DFT results

formula; space group; system; functional; remark; result; experimental value
half-Heusler NbRuSb; -; -; r2SCAN+rVV10; -; "lattice thermal conductivity along the most conductive direction at 300 K (BTE, r2SCAN) 24.44 W/(m·K); increase in lattice thermal conductivity on isotopic purification at 300 K (dispersion-corrected r2SCAN) 3.6 %"; -
F6Se; R-3; -; r2SCAN+rVV10; -; V/N 12.8 Å3/atom; -
Ag4Au3; Immm; -; revTPSS; -; "ρ 14.49 g/cm³; density of states at the Fermi level 0.25 per eV per atom"; -
Mg2SrZn3; Cmmm; -; r2SCAN; -; formation enthalpy -0.19 eV per atom; -
P3SbSn2Zn2; P2221; -; r2SCAN; -; "shear elastic modulus 38 GPa; Young's modulus of elasticity 94 GPa"; -
AlAuY2; Amm2; -; r2SCAN; with spin-orbit coupling; energy relative to the most stable decomposition products 32 meV atom⁻¹; -
FeGeSi30; P1; -; r2SCAN; -; V/N 20.0 Å3/atom; -
HfPt6Y; P4/mmm; -; Ziman's formula (on r2SCAN's electron-phonon coupling, with PBEsol's spin-orbit correction); -; d ln ρ_e-ph/dT at T = 300 K (r2SCAN, SOC-corrected where applicable) 0.348 % per K; -
Ca2Cu2HfS5; C2/m; -; PBE0; without LO-TO splitting; highest phonon wavenumber at q = 0 (without LO–TO splitting) 332 1/cm; -
CdSe5Zn4; I-4m2; -; HSE06, with r2SCAN's spin-orbit correction; -; calculated photodiode E_g 1.94 eV; -
chalcopyrite AlCuTe2; -; -; r2SCAN+rVV10; -; "κ_L along a at 300 K (BTE, r2SCAN) 11.06 W/(m·K); κ_ph(300 K) parallel to b from the Peierls–Boltzmann equation at the r²SCAN level 11.06 W/(m·K); lattice thermal conductivity along the c axis at 300 K (BTE, r2SCAN) 10.71 W/(m·K); Λ_50 at 300 K (phonon BTE, r2SCAN) 198.5 nm; Tr(κ_L)/3 of the isotopically pure material at 300 K (BTE, r2SCAN functional) 11.20 W/(m·K); Γ_4ph/Γ_total of heat-carrying phonons at 300 K (r2SCAN, BTE) 17.0 %"; thermal conductivity = 0.0325 W/(cm K) (chalcopyrite)
Cs3NdO8P2; P21/m; -; HSEsol; -; "ρ 5.24 g/cm³; energy relative to the most stable decomposition products -17 meV atom⁻¹"; -
InSr3; P63/m; -; PBEsol; -; K_0 16 GPa; -
CuMg4Y; Cmmm; -; r2SCAN; -; "ρ 3.15 g/cm³; energy relative to the most stable decomposition products -3 meV atom⁻¹; E_coh 2.61 eV per atom; density of states at the Fermi level 0.49 per eV per atom"; -
Cd3I2; C2/m; -; r2SCAN+D4; -; "frequency of the most intense Raman mode above 50 cm⁻¹ 77 1/cm; differential Raman cross-section per unit volume of the most intense peak above 50 cm⁻¹ 10183.1 10⁻⁹ per cm and steradian; combined scattering efficiency of all Raman peaks above 50 cm⁻¹ (longitudinal optical phonons omitted) 20424.4 10⁻⁹ per cm and steradian; area of the most intense Raman band as a percentage of the total spectral area 50 %; highest Γ-point phonon frequency without LO–TO splitting 196 1/cm"; -
HMn3Sn; Pm-3m; -; r2SCAN; -; K_0 87 GPa; -
La6O12W; R-3; -; G₀W₀@r2SCAN (with r2SCAN's spin-orbit coupling added); -; "calculated direct bandgap E_g,dir (G0W0 with SOC) 4.94 eV; calculated energy of the minimum direct gap above E_g in G₀W₀ with SO coupling 0.02 eV"; -
Ca3AsN; Pnma; (121) surface; r2SCAN+rVV10; -; surface energy γ 1.06 J/m2; -
Ba4SbSn; I4mm; -; r2SCAN; -; "middle principal plasma frequency normalised by the highest 1; α_sol (flat surface) 64 %; visible light transmission (VLT) at 10 nm film thickness 46 %; localised surface plasmon Q factor (−ε_1/ε_2) for 633 nm light 0.00; 633 nm reflectivity 36 %; polarised reflectance contrast ΔR at 633 nm 16 points"; -
Bi3CaO6; R-3; -; r2SCAN+rVV10; -; "minimum ħω_p over polarizations 1.04 eV; middle principal plasma frequency normalised by the highest 0.23; α_sol (flat surface) 73 %; visible light transmission (VLT) at 10 nm film thickness 82 %; localised surface plasmon Q factor (−ε_1/ε_2) for 633 nm light 0.00; 633 nm reflectivity 15 %"; -
CaMg3Zn; P21/m; -; r2SCAN; -; "r2SCAN resistivity of a square wire of width 8 nm at 300 K, including any spin-orbit correction 18.2 μΩ·cm; Drude momentum relaxation time of electrons at 300 K in r2SCAN, with any spin-orbit coupling correction included 14.9 fs; phonon contribution to the resistivity at 77 K from Ziman's formula with the r2SCAN functional and any spin-orbit coupling (SOC) correction 2.17 μΩ·cm; plasma frequency (r2SCAN, with any SOC correction) 4.95 eV; d ln ρ_e-ph/dT at T = 300 K (r2SCAN, SOC-corrected where applicable) 0.361 % per K; resistivity anisotropy ρ_max/ρ_min (r2SCAN, with any spin-orbit correction) 1.97"; -
Hf2ReZn; Fm-3m; -; r2SCAN; -; K_0 170 GPa; -
CdTe3Zn2; Cc; (101) face; r2SCAN+rVV10; -; surface energy γ 0.41 J/m2; -
AlBeGaTe4; I-4; (110) face; r2SCAN; may be polar; surface energy γ 0.48 J/m2; -